Simulation summary

Within SCAN, a 2D form of NbS₄W is found to have an average DOS within approximately ±0.4 eV of the Fermi level of 0.395 states/eV per atom. As_Ge (9-fold site) in GeHfSiTi (Pm) (25% As) was studied in SCAN, where its average DOS within approximately ±0.4 eV of the Fermi level equals 0.357 states/eV per atom. Within optB86b-vdW, Ga_Si (site 3 of 3) in C₂SiTa (P3m1) (1 in 9) is found to have an average DOS within approximately ±0.4 eV of the Fermi level of 0.251 states/eV per atom. Mo_Hf (site 2 of 3) in CHfNTa (P1) (1 in 6) was studied in DFT-PBE, where its average DOS within approximately ±0.4 eV of the Fermi level equals 0.308 states/eV per atom. Nb₅O₄S₄Ta (Pm) was studied in DFT-PBEsol, where its average DOS within approximately ±0.4 eV of the Fermi level equals 0.382 states/eV per atom. Within DFT-PBE, L12 LaSn₃ is found to have an average DOS within approximately ±0.4 eV of the Fermi level of 0.585 states/eV per atom, a Drude plasma energy ħω_p averaged over directions of 6.803 eV and a ρ_0λ averaged over transport directions of 9.866 10⁻¹⁶ Ω m². Ca₃Rh₄Sn₁₃ (Pm-3n) was studied in TPSS, where its average DOS within approximately ±0.4 eV of the Fermi level equals 0.407 states/eV per atom. Fe_Ni in Co₃Ni₂Si₁₀ (P-1) (1 in 4) was studied in DFT-PBE, where its average DOS within approximately ±0.4 eV of the Fermi level equals 0.282 states/eV per atom. Within DFT-PBE, CN₅Nb₃Ta₃ (Pm) is found to have an average DOS within approximately ±0.4 eV of the Fermi level of 0.150 states/eV per atom and an excess enthalpy over a mechanical mixture of Pm TaNbN₂ and Pm TaNbC₂ of -36.88 meV atom⁻¹. Within DFT (LDA), Br_S (site 2 of 4) in Mo₃ReS₄Se₄ (Pm) (25% Br) is found to have an average DOS within approximately ±0.4 eV of the Fermi level of 0.206 states/eV per atom. Within DFT (LDA), the (11-20) hcp Zn surface (9.2 Å film) (remark: doubtful) is found to have an average DOS within approximately ±0.4 eV of the Fermi level of 0.381 states/eV per atom. Within DFT-r2SCAN, neutral Va_Nb in AlB2-type B₂Nb (24-atom cell) is found to have an average DOS within approximately ±0.4 eV of the Fermi level of 0.241 states/eV per atom. Ti_Ta in Ta (Im-3m) (1 in 32) was studied in DFT-PBE, where its average DOS within approximately ±0.4 eV of the Fermi level equals 1.347 states/eV per atom. Within DFT-r2SCAN, neutral As_Nb in AsNbP (C2/m) (36-atom cell) is found to have an average DOS within approximately ±0.4 eV of the Fermi level of 0.228 states/eV per atom. Mg_Zn in Al₄PdZn (I222) (under -1.2% of biaxial strain in the (100) plane, 1 in 4) was studied in DFT-PBE, where its average DOS within approximately ±0.4 eV of the Fermi level equals 0.353 states/eV per atom. Within DFT-PBEsol, neutral Cu_Te in BiCuOTe (P4/nmm) (32-atom cell) is found to have an average DOS within approximately ±0.4 eV of the Fermi level of 0.221 states/eV per atom. Within DFT-PBEsol, Ni_Pt in NiAs-type PtSn (1 in 16) is found to have an average DOS within approximately ±0.4 eV of the Fermi level of 0.354 states/eV per atom. In_Re in HgO₃Re (Pm-3m) (1 in 8) was studied in AM05, where its average DOS within approximately ±0.4 eV of the Fermi level equals 0.515 states/eV per atom. Within DFT-PBE, Al_Mg in Ag₃Mg (Cmmm) (1 in 8) is found to have an average DOS within approximately ±0.4 eV of the Fermi level of 0.285 states/eV per atom. Within DFT-PBE, AlAs₂GaIn₂N₂ (P2) (remark: doubtful) is found to have an average DOS within approximately ±0.4 eV of the Fermi level of 0.153 states/eV per atom. Zn_Ge in ordered WGe₀.₅Si₁.₅ (P2/m) (1 in 4) was studied in DFT-PBEsol, where its average DOS within approximately ±0.4 eV of the Fermi level equals 0.251 states/eV per atom. N₆Nb₃Ta₂Zr (Amm2) was studied in DFT-PBE, where its average DOS within approximately ±0.4 eV of the Fermi level equals 0.283 states/eV per atom. MoNb₂Si₈Ti (C222) was studied in DFT-r2SCAN, where its average DOS within approximately ±0.4 eV of the Fermi level equals 0.340 states/eV per atom. Within DFT-PBE, Fe substituting for Cu (next to 1 Au, 1 Cu and 6 Sn) in AuCu3Sn4 (P-3m1) (1 in 12) is found to have an average DOS within approximately ±0.4 eV of the Fermi level of 0.372 states/eV per atom, a spin polarization around the Fermi energy of -16.05 %, a net magnetic moment of the simulation cell (spin only) of 1.642 μB and a highest spin moment of any atom of 1.747 μB. Neutral Sn_Zr (next to 8 Zr) in SnZr₃ (Fm-3m) (32-atom cell) was studied in r2SCAN+SOC, where its average DOS within approximately ±0.4 eV of the Fermi level equals 0.980 states/eV per atom. Within revPBE, HfO₈Ti₂W (P2) is found to have an average DOS within approximately ±0.4 eV of the Fermi level of 0.438 states/eV per atom, a spin polarization around the Fermi energy of 56.62 % and a highest spin moment of any atom of 0.390 μB. AuTaZr₂ (Ama2) was studied in DFT-PBEsol, where its average DOS within approximately ±0.4 eV of the Fermi level equals 0.697 states/eV per atom and its excess enthalpy over a mechanical mixture of Pm-3n Zr₃Au and Pm-3n Ta₃Au equals 0.631 meV atom⁻¹. AlAsBiGa (R3m) was studied in DFT (LDA), where its average DOS within approximately ±0.4 eV of the Fermi level equals 0.099 states/eV per atom. MnP-type PtSi was studied in DFT-PBEsol, where its average DOS within approximately ±0.4 eV of the Fermi level equals 0.240 states/eV per atom. Within DFT-r2SCAN, δ-Al₃Pd₂ is found to have an average DOS within approximately ±0.4 eV of the Fermi level of 0.227 states/eV per atom. AlC₂W₃ (P6₃/mmc) was studied in DFT-r2SCAN, where its average DOS within approximately ±0.4 eV of the Fermi level equals 0.610 states/eV per atom. Within SCAN, a 2D form of MoS₄Ta is found to have an average DOS within approximately ±0.4 eV of the Fermi level of 0.396 states/eV per atom.